First-principles data

orthorhombic CoCrH (Pmma) by r2SCAN -> imaginary part of the interband dielectric function at 3 eV 25, imaginary part of the interband dielectric function at 5 eV 7.1
tetragonal GaIn8La2 (P4/mmm) by r2SCAN -> imaginary part of the interband dielectric function at 3 eV 11, imaginary part of the interband dielectric function at 5 eV 5.4